Calculated properties

O vacancy in the vicinity of the a-InGaZn4O7/a-HfO2 interface, z = 0.6 Å into amorphous InGaZn4O7, with z = 0 at interface 1 | HSE06 (remark: one site in one model; one charge is only metastable; the glass itself may hold the carrier; the defect moves or rebonds away from this site; a lower state of another sort isn't counted; a lower structure may be missing; this method missed its lab check) | (+2/0) charge transition level above the a-InGaZn4O7 VBM: 3.15 eV
O-site N near the a-Al2O3/a-InGaZn4O7 interface, d = 6.4 Å from interface 1 into a-InGaZn4O7, first shell 1 Ga / 1 In / 2 Zn | r2SCAN (remark: one site in one model; a metastable level in HSE06; the glass itself may hold the carrier; includes a wider rearrangement of the stack; not converged with the cell's size; the same calculation in HSE06 missed its lab check) | (+3/+2) charge transition level above the a-InGaZn4O7 VBM: 0.42 eV